## Ru2B3 (space group P63/mmc)
r2SCAN+rVV10//rev-vdW-DF2 results
remark: not checked against measurements
formation energy: -0.36 eV/atom

## Rh$_{2}$B (space group Pnma, no. 62)
rev-vdW-DF2 results
remark: not checked against measurements
formation energy: -0.20 eV/atom

## ε-Cu$_{15}$Si$_{4}$
RPBE//rev-vdW-DF2 results
formation energy: -0.06 eV/atom

## Ta$_{3}$B$_{2}$ (space group P4/mbm, no. 127)
r2SCAN+rVV10//rev-vdW-DF2 results
remark: not checked against measurements
formation energy: -0.76 eV/atom